Calculations on monoclinic YAgSTe [C2/m] with r2SCAN+D3(BJ) yield a cell volume per atom of 25 Å³/atom. With SOGGA, we obtain for tetragonal CaCu4Zn2 [I4/mmm] a DOS near E_F (about ±0.2 eV) of 0.357 states/eV per atom. Calculations on tetragonal Ca4Ga8SnGe3 [I4/mmm] with AM05 (remark: doubtful: it includes the strain energy of another functional's geometry) yield a ΔE_mix vs. P4/mmm CaGa2Sn and P4/mmm CaGa2Ge of 4.107 meV/atom. Calculations on the Y_W defect in D019 WCo3 (1-in-6 replacement) with SevenNet-l3i5 (machine-learned potential) yield a substitutional energy of 0.5 eV. Calculations on NbV7W6 [Pm] with DFT-PBEsol yield a ρ_calc of 12.78 g cm⁻³, an average nearest-neighbor distance ⟨d_NN⟩ of 2.621 Å, an a-axis length of 6.666 Å, a lattice constant b of 4.341 Å, a lattice parameter c of 7.525 Å and an angle between the a and c axes of the conventional cell of 112.1 degrees. With DFT-PBEsol, we obtain for Na3LaCl6 [R-3] a hole effective mass (harmonic mean over directions) of 3.321 m₀, an arithmetic mean of the Voigt and Reuss shear moduli of 8.33 GPa, a Young's modulus (Voigt–Reuss–Hill average) of 21.92 GPa, an elastic constant C11 of 26.33 GPa and an elastic constant C12 of 12.78 GPa. With MACE-MPA-0 (machine-learned potential), we obtain for B8C4Se3S [C2] a S-wave velocity of the polycrystalline material of 5.459 km/s and an elastic-constant Debye temperature T_D of 836.8 K. With DFT-HSE06, we obtain for the (110) surface of MgYAu2 [P4/mmm] (9.6 Å film) a calculated E_gap of 0.0 eV. Calculations on orthorhombic CoAg3Ti2Al2 [C222] with DFT-PBEsol yield a ρ_calc of 7.276 g cm⁻³, an average nearest-neighbor distance ⟨d_NN⟩ of 2.616 Å, an a-axis length of 6.036 Å, a lattice constant b of 6.861 Å, a lattice parameter c of 5.866 Å and an Al–neighbour distance averaged over the 12 closest atoms of 2.820 Å. Calculations on orthorhombic CsPbIBr2 [Cmc2_1] with DFT-PBEsol (remark: doubtful) yield a hole effective mass (harmonic mean over directions) of 0.717 m₀. Calculations on tetragonal SrPdAl3(100) [I4mm] (10.8 Å thick layer) with DFT-HSE06 (remark: doubtful) yield a DOS near E_F (about ±0.2 eV) of 0.459 states/eV per atom. With optB88-vdW, we obtain for monoclinic TiNb2Si5Ge [C2] (remark: doubtful: it includes the strain energy of another functional's geometry) a ΔE_f of -0.4 eV/atom. Calculations on rhombohedral FrOsF6 [R-3] with DFT-PBEsol yield a calculated width of the largest electronic gap close to E_F of 1.290 eV and a calculated electronic gap between occupied and empty levels of 1.290 eV. With DFT-HSE06, we obtain for a neutral O vacancy (site 1 of 2) in RuAgBi2O6 [R3] (30-atom cell, from the pure elements) (remark: doubtful: it includes the strain energy of another functional's geometry) a defect formation energy of 2.3 eV. Calculations on the (100) surface of NaAlSe2 [I4/mcm] (11.3 Å film) with SevenNet-l3i5 (machine-learned potential) yield a surface energy per unit area of 0.1 J m-2. With DFT-PBEsol, we obtain for monoclinic RbCrI3 [C2/m] a net magnetic moment μ of 0.8 μB per atom. Calculations on the Be_Ga defect (next to 1 As, 2 P and 1 Sb) in orthorhombic Ga3PAsSb [Pmn2_1] (1-in-12 replacement) with r2SCAN+D3(BJ) (remark: doubtful: it includes the strain energy of another functional's geometry) yield a substitutional energy of 0.6 eV. Calculations on the I_Pb⁰ defect (site 2 of 3) in monoclinic Pb3TeO4I2 [C2] (simulation box of 30 atoms) with DFT-HSE06 yield a calculated width of the largest electronic gap close to E_F of 1.438 eV, a calculated electronic gap between occupied and empty levels of 0.597 eV, a net spin magnetisation per cell of 1 μB and a maximum local spin moment of 0.315 μB. Calculations on the v_Au⁰ defect in tetragonal Ti4AuAg [P4/mmm] (simulation box of 24 atoms) with DFT-r2SCAN yield an average displacement of first-nearest-neighbor atoms away from the defect site of -0.034 Å and a maximum host-atom displacement of 0.054 Å. Calculations on Ta3Cr2Mn [Cmmm] with DFT-r2SCAN yield a ρ_calc of 13.43 g cm⁻³, an average nearest-neighbor distance ⟨d_NN⟩ of 2.652 Å, an a-axis length of 4.343 Å, a lattice constant b of 13.03 Å, a lattice parameter c of 3.067 Å and a Cr–neighbour distance averaged over the 8 closest atoms of 2.661 Å. Calculations on orthorhombic ScGa2AlN4 [Ama2] with DFT-HSE06 yield a median optical transition energy of 8.317 eV. Calculations on triclinic RbBi2Br7(100) [P-1] (14.7 Å thick layer) with DFT-HSE06 yield a calculated minimum direct band gap of 3.251 eV. With DFT-r2SCAN, we obtain for monoclinic Ba2Sr6Ca(100) [C2/m] (12.5 Å thick layer) a work function φ of 2.5 eV. With DFT-r2SCAN, we obtain for the Te_Ga defect in rock-salt GaN [Fm-3m] (1-in-16 replacement) an a-axis length of 4.290 Å, a mean distance between the dopant and its 6 nearest neighbours of 2.228 Å and a relative variation of the volume per atom of 5.292 %.